DFT (r2SCAN) run on In on Ti's site in amorphous Ti38B25N37, mean over sites (remark: not checked against measurements; a learned potential made the glass; only 1 site gave a value; sites were chosen for an easy hop of the host's atom) finished: binding energy to a neighbouring Ti vacancy (positive if they attract) = -0.03 eV, activation energy of the vacancy hop relative to Ti's own (barrier difference less binding) = -1.36 eV
hybrid DFT (HSE06) run on monoclinic HfO2 in P21/c, Zr on Hf's site next to Zr on Hf's site, net spin 0 μB at charge 0 and 1 μB at charge -1 (remark: from an extrapolated curve; such values missed their lab check) finished: relaxation energy (charge -1, from the geometry of charge 0) = 0.76 eV, Huang Rhys factor (charge -1, from the geometry of charge 0) = 18
PBE0-D3(BJ) on r²SCAN+rVV10 geometries run on La2Si2O7 in non-crystalline form, reaction La-O + NH3 → La-NH2 + H-O of one molecule with one La-O bond, at one 2.68 Å bond picked as typical, with the attacked La bonded to 7 O, and the leaving O to 1 Si and 3 La at angles of 88°, 102° and 105° to the bond (remark: barely checked against measurements; a learned potential made the glass; other bonds change too; probably about 0.2 eV too low, to judge by coupled cluster on molecules; the search is unsure in glasses with a metal; a higher saddle may lie on the way) finished: activation barrier (from the molecule's lowest state beside the bond) = 0.89 eV
rev-vdW-DF2 run on reaction Ti(N(CH3)2)Cl* → Ti(N(CH3)2)* + Cl* on Si/Ti-terminated C54-TiSi2(131) (axes a < b < c) (remark: this method puts whole depositions too far uphill) finished: reaction energy (each species adsorbed separately) = 1.04 eV
hybrid DFT (HSE06) run on tetragonal lead titanate, chlorine in an interstitial position (Cl_i) (remark: a lower state may be missing; the guest may have taken a host atom's site; a charge may not be stable; a further charge may be stable; this method missed its lab check) finished: highest stable charge = 3 e
r²SCAN ΔSCF on r²SCAN+rVV10 geometries run on low-cristobalite SiO2 (101) facet terminated by single silanols at 4.9/nm², O atom (in C13H17O4Zr; bonded to C and O; accepting an H bond from O; one of 2 alike) of the adsorbed product of the step O-Zr(MeCp)2(OMe)* + O3 → O-Zr(MeCp)(OMe)(MeCpO3)* (earlier: Zr(MeCp)2Me(OMe) binds at O-H and loses Me as CH4), coverage 0.61 per nm² (remark: its lab check passed, but had no case like this; the product may have lower forms; less sure, as electrons probably drifted into a level that the hole pulls down) finished: core-level O 1s binding energy (from the vacuum level of the adsorbate-free surface, calibrated to one measured line) = 539.30 eV, core-level O 1s binding-energy shift (relative to the substrate's own line) = 1.33 eV, final-state (screening) part of the O 1s shift (relative to the substrate's own line) = -0.91 eV
harmonic transition-state theory on rev-vdW-DF2 run on reaction Ir(MeCp)(chd)* → Ir(chd)* + (MeCp)* on Ir(111) precovered with 5.6 CO per nm², 1.61 nm² cell, chd: 1,3-cyclohexadiene (remark: this method missed its lab check on clean surfaces' barriers; any barrier to entering the layer is left out; DFT didn't follow the whole path) finished: log10 of the reaction probability per collision from the gas (300 °C, if the layer doesn't block it) = -4.2
DD-PBE0 on HSE06 geometries run on 3C-SiC in F-43m, Pt on Si's site, 3C polytype, charge +1, spin 1/2, about C1 symmetry, nucleus: Pt with 4 C at 2.01 to 2.03 Å, part of the defect and with the most spin (remark: transition-metal guests' couplings missed their lab check; much of the isotropic part may be the PAW potential's error; the orbital term is left out, and may be large) finished: isotropic ¹⁹⁵Pt hyperfine coupling a = -478 MHz
r²SCAN ΔSCF run on amorphous In-Ga-Zn oxide (In:Ga:Zn = 2:1:1), O atom (of those within 4 Å) whose 1s level changes most at an O vacancy holding two H (charge 0) (remark: not checked against measurements; a learned potential made the glass; some sites include a lasting rearrangement of the glass) finished: core-level O 1s binding-energy shift (relative to its element's mean in the defect-free film, mean over 8 sites) = 0.03 eV, core-level O 1s binding-energy shift (relative to its element's mean in the defect-free film, lowest of 8 sites) = -0.50 eV, core-level O 1s binding-energy shift (relative to its element's mean in the defect-free film, highest of 8 sites) = 0.63 eV, scatter (1σ) of the core-level O 1s binding-energy shift (over 8 sites) = 0.36 eV
binary-encounter-Bethe (BEB) theory on Hartree-Fock orbitals with an ωB97M-V threshold run on gaseous GaCl2(iPr-amd), name: dichloro(N,N'-diisopropylacetamidinato)gallium (remark: not checked against measurements) finished: electron-impact ionization rate coefficient (Maxwellian electrons, kT = 2 eV) = 5.9e-16 m³/s, electron-impact ionization rate coefficient (Maxwellian electrons, kT = 3 eV) = 5e-15 m³/s, electron-impact ionization rate coefficient (Maxwellian electrons, kT = 5 eV) = 3.5e-14 m³/s, electron-impact ionization rate coefficient (Maxwellian electrons, kT = 10 eV) = 2e-13 m³/s
PBE0-D3(BJ)//ωB97X-D3(BJ) run on gas-phase ion-pair formation e⁻ + MgCl(NEtMe) → MgCl⁻ + NEtMe⁺ (rearranged) + e⁻ (remark: not checked against measurements) finished: thermochemical threshold energy at 0 K = 6.49 eV
r²SCAN+rVV10 run on P-doped amorphous SiO2 (PSG) with eight Si atoms for every P atom (simulation cell Si32P4O74), reaction P=O + HCl → P(Cl)-OH of one molecule with one P=O bond, at one 1.45 Å bond picked for a low transition state, with the attacked P bonded to 4 O, and the double bond's O to 1 P, at the transition state (remark: the glass is a bond-switching model; the highest of 2 saddles) finished: imaginary wavenumber with the rest of the glass held still = 34 cm-1, distance from the attacked P to the double bond's O = 1.58 Å, distance from the attacked P to the molecule's Cl = 2.50 Å, distance from the molecule's Cl to the transferred H = 2.53 Å, distance from the double bond's O to the transferred H = 1.01 Å
PBEsol on HSE06 geometries run on wurtzite gallium nitride, calcium-indium pair (Ca_Ga–In_Ga), charge +1, spin 1, about Cs symmetry, nucleus: Ga with 4 N at 1.93 to 1.96 Å, 1.96 Å from the atom with the most spin, mean of 2 alike finished: quadrupole coupling eQVzz/h of ⁶⁹Ga = 13.4 MHz, net spin on the atom (in its Voronoi cell) = -0.002 electrons
TASK run on Ge-Ge + 2F complex at a regular bond near the nitrided GeO2/Ge(001) interface, 1.1 Å into the Ge from interface 2 (remark: one site in one model; shallow levels aren't counted) finished: stable charge across the gap of Ge = 0.00 e
r²SCAN+rVV10 run on bare Ru(0001), band of the antisymmetric N-C stretch of CH3 bonded to N (mixed with the rock of CH3 bonded to N; the lower in wavenumber of 2 such; 2 modes per cell) at the reacting site after the step Ta(NMe2)5 → Ta(NMe2)4* + NMe2*, 1.0 nm² cell (remark: the product may have lower forms) finished: mean length of the stretching bonds = 1.467 Å, Cartesian force constant between the bond's two atoms (along the bond) = 17.5 eV/Å², share of the named motion in the band = 52 %
HSE06-D3(BJ)//r²SCAN+rVV10 run on NiF2(110), reaction Ni(HCOO)* + F* → Ni vacancy + NiF(HCOO)(g) at a top Ni atom (originally bonded to 5 F), 1.20 nm² cell (remark: not checked against measurements) finished: desorption energy of the etch product = 5.53 eV
DFT (r2SCAN) run on N vacancy near the Si3N4/polar-GaN interfaces, 3.7 Å into the amorphous Si3N4 from interface 2, the N face, (000-1), of GaN against Si3N4, at a site bonded to 3 Si, Fermi level at the VBM of GaN, against N2 molecules (remark: one site in one model; includes a wider rearrangement of the stack; not converged with the cell's size; not checked against measurements) finished: formation energy (charge +3) = 0.13 eV, formation energy (charge +2) = 0.46 eV, formation energy (charge -1) = 3.03 eV
RPBE run on single In atom adsorbed on Ta(110) (remark: the same calculation in r2SCAN+rVV10 missed its lab check on metal adatoms) finished: adsorption energy from the free atom (negative if bound) = -2.441 eV
r²SCAN on HSE06 geometries run on HZO in #7, fluorine-silicon pair (F_O–Si_Hf), polar orthorhombic phase, Hf and Zr in alternate (001) planes, charge 0, spin 1/2, on the O site with 2 Hf and 1 Zr at a mean 2.11 Å, about C1 symmetry, nucleus: O with 1 Si at 1.72 Å, 2 Zr at 2.28 to 2.30 Å and 1 Hf at 2.34 Å, 1.72 Å from the atom with the most spin (remark: this charge is never the stable one) finished: quadrupole coupling eQVzz/h of ¹⁷O = -2.86 MHz, net spin on the atom (in its Voronoi cell) = 0.051 electrons
DFT (r2SCAN) run on V_O–OH complex near the Si4O5N2/Si(001) interface, 0.3 Å into the amorphous Si4O5N2 from interface 1 (remark: one site in one model; shallow levels aren't counted; a lower structure may be missing; its depth differs with its charge) finished: stable charge with the Fermi level at the VBM of Si = 0.00 e, stable charge with the Fermi level at the CBM of Si = -1 e
r²SCAN+rVV10 run on Si(100)-(2×1), with one OH and one H on each dimer, and every OH on the same side of the row, loss peak (mostly the O-H stretch of OH bonded to Si) in the infrared difference spectrum (after less before, reacting groups only, field normal to the surface, 20 cm-1 line width) of the step O-H* + MoO2Cl2 → O-MoO2Cl* + HCl, 1.2 nm² cell (remark: not checked against measurements; the product may have lower forms) finished: infrared intensity lost (per cell, as that of one line of the same height) = 19 km/mol
PBEsol on r²SCAN geometries run on vanadium aluminum carbide in #194, lanthanum diffusion by exchange with a vacancy, on Al's site, paired with a vacancy of Al (remark: the same calculation in r2SCAN missed its lab check; may not be converged with the cell's size) finished: activation energy of diffusion at a fixed vacancy concentration = -0.02 eV
DFT (r2SCAN) run on amorphous In-Ga-Zn-O (In:Ga:Zn = 3:2:1), Ga atom (bonded to 4 O at 1.81 to 1.99 Å), defect-free, quenched sample 3 (remark: such values missed their lab check; a learned potential made the glass) finished: quadrupole coupling C_Q of ⁷¹Ga = -28.8 MHz, field-gradient asymmetry η = 0.58
PBEsol (partly with r²SCAN force constants) + T-matrix and Boltzmann transport run on zinc-blende AlP in F-43m, Fe on Al's site, neutral, 5 unpaired electrons, 1e20 defects/cm³ (remark: the same calculation in r2SCAN missed its lab check; leaves out scattering by the defect's spin or reorientation) finished: lattice thermal conductivity at 300 K (with only the defect's mass change) = 62.9 W/(m K), lattice thermal conductivity at 300 K (with only the defect's force-constant change) = 67.9 W/(m K)